We ran r2SCAN on Fe<sub>2</sub>CrAl (P4mm) and found that its resistivity × MFP, worst axis is 32.0 ×10⁻¹⁶ Ω m².
When TaCoAl5 (P4/mmm) is calculated with r2SCAN, the resistivity × MFP, worst axis is 22.7 ×10⁻¹⁶ Ω m².
We ran r2SCAN on Ba<sub>3</sub>Ga<sub>2</sub>Si<sub>2</sub> (Immm) and found that its interband part of Im ε(ω) at a photon energy of 3 eV is 13 and its interband part of Im ε(ω) at a photon energy of 5 eV is 7.2.
We ran r2SCAN on SrLaAu<sub>3</sub> (Cmcm) and found that its CIELAB lightness L* is 73, its CIE 1976 a* coordinate is 6, its yellowness (b*) is 0.00 and its chroma in the CIE L*a*b* colour space is 6.
When PdPtAu2Sn6 (P21/c) is calculated with r2SCAN, the N(E<sub>F</sub>) including spin-orbit coupling is 0.33 per eV per atom.
When Ti6Os7Al16 (Fm-3m) is calculated with r2SCAN, the elastic modulus c<sub>11</sub> is 231 GPa, the elastic modulus c<sub>12</sub> is 132 GPa and the elastic modulus c<sub>44</sub> is 111 GPa.
We ran r2SCAN on Ca<sub>2</sub>W<sub>2</sub>N<sub>5</sub> (C2/m) and found that its principal component of the electric field gradient at the calcium site is 4.18 ×10²¹ V/m², its asymmetry parameter of the electric field gradient at Ca is 0.02, its size of the Ca NMR quadrupolar coupling C<sub>Q</sub> is 4.12 MHz, its frequency of the uppermost Ca NQR line is 0.883 MHz, its principal component of the electric field gradient at the tungsten site is 28.6 ×10²¹ V/m² and its asymmetry parameter of the electric field gradient at W is 0.39.
When V2WIr5 (Pbam) is calculated with r2SCAN, the electronic DOS at the Fermi energy is 0.58 per eV per atom.
We ran r2SCAN on ZnGaON (P3m1) and found that its ΔE<sub>hull</sub> is 93 meV/atom, its cohesion energy is 4.05 eV/atom and its crystal density is 5.86 g cm⁻³.
When SrRu<sub>2</sub>P<sub>2</sub> (I4/mmm) is calculated with r2SCAN, the interband part of Im ε(ω) at a photon energy of 3 eV is 12 and the interband part of Im ε(ω) at a photon energy of 5 eV is 7.9.
We ran r2SCAN on Mg<sub>2</sub>AuGa<sub>8</sub> (P4/mmm) and found that its electronic DOS at the Fermi energy is 0.39 per eV per atom.
When CuCoTeO<sub>6</sub> (Pc) is calculated with r2SCAN+U, the Bader partial charge averaged over Cu sites is 1.54 e, the Bader partial charge averaged over Co sites is 1.65 e, the Bader partial charge averaged over Te sites is 3.44 e and the Bader partial charge averaged over O sites is -1.10 e.
When BaPd<sub>2</sub>In<sub>2</sub>Ga (P4/mmm) is calculated with r2SCAN, the number of 5p electrons per indium atom in filled states is 2.2, the occupied In 5p band centre relative to E<sub>F</sub> is -2.30 eV, the number of 4s electrons per gallium atom in filled states is 1.3, the occupied Ga 4s band centre relative to E<sub>F</sub> is -6.64 eV, the number of 4p electrons per gallium atom in filled states is 2.2 and the occupied Ga 4p band centre relative to E<sub>F</sub> is -3.01 eV.
We ran r2SCAN on AgGa<sub>6</sub>Al<sub>2</sub> (P-6m2) and found that its electronic DOS at the Fermi energy is 0.40 per eV per atom.
We ran r2SCAN on TaNi<sub>2</sub>Pt (Cmcm) and found that its E<sub>form</sub> is -0.51 eV/atom.
When CaSc<sub>2</sub>Ni<sub>2</sub> (P4/mbm) is calculated with r2SCAN, the principal component of the electric field gradient at the calcium site is 5.07 ×10²¹ V/m², the asymmetry parameter of the electric field gradient at Ca is 0.00, the size of the Ca NMR quadrupolar coupling C<sub>Q</sub> is 5.00 MHz, the frequency of the uppermost Ca NQR line is 1.07 MHz, the principal component of the electric field gradient at the scandium site is 3.08 ×10²¹ V/m² and the asymmetry parameter of the electric field gradient at Sc is 0.03.
We ran r2SCAN on CaMnAs<sub>2</sub> (P4/nmm) and found that its CIELAB lightness L* is 67, its CIE 1976 a* coordinate is 3, its yellowness (b*) is 4 and its chroma in the CIE L*a*b* colour space is 5.
When fluorcaphite (SrCa<sub>4</sub>(PO<sub>4</sub>)<sub>3</sub>F) is calculated with r2SCAN, the number of 3p electrons per phosphorus atom in filled states is 1.0, the DOS-weighted average of E − E<sub>VBM</sub> over occupied P 3p states is -4.61 eV, the number of 2p electrons per oxygen atom in filled states is 5.1, the DOS-weighted average of E − E<sub>VBM</sub> over occupied O 2p states is -2.29 eV, the number of 2p electrons per fluorine atom in filled states is 5.8 and the DOS-weighted average of E − E<sub>VBM</sub> over occupied F 2p states is -2.62 eV.
We ran r2SCAN on Lu<sub>3</sub>TaO<sub>7</sub> (Pnma) and found that its m<sub>e</sub>* is 2.90 m_e.
When CsZnI<sub>3</sub> (Cmc2<sub>1</sub>) is calculated with r2SCAN shifted to the HSE06 gap+SOC, the direct absorption onset at α = 1 μm⁻¹ is 3.85 eV, the calculated absorption onset relative to the band gap is 0.05 eV, the direct absorption onset at α = 10 μm⁻¹ is 4.42 eV, the α<sub>direct</sub> at λ = 589 nm is 0.00 per μm and the limiting efficiency of a 0.5-micrometre-thick solar cell based on the direct absorption spectrum is 0.2 %.
We ran r2SCAN on CaAg<sub>2</sub>TeSe<sub>4</sub> (Imma) and found that its Ag–Se nearest-neighbor distance is 2.82 Å, its Te–Se nearest-neighbor distance is 2.84 Å and its Ca–Se nearest-neighbor distance is 2.92 Å.
When Zr2MnZn (P4/mmm) is calculated with r2SCAN, the local magnetic moment on Zr is -0.50 μ_B and the local magnetic moment on Mn is 3.48 μ_B.
We ran r2SCAN on 119Sn Mössbauer spectroscopy of NiAuSn<sub>2</sub> (Pmmn) and found that its average isomer shift relative to CaSnO<sub>3</sub> or SnO<sub>2</sub> is 2.02 mm/s.
We ran r2SCAN on TlSr<sub>2</sub>OsO<sub>6</sub> (P1) and found that its ΔE<sub>hull</sub> is 66 meV/atom, its cohesion energy is 5.00 eV/atom, its crystal density is 7.22 g cm⁻³ and its formation enthalpy with spin-orbit coupling is -1.900 eV/atom.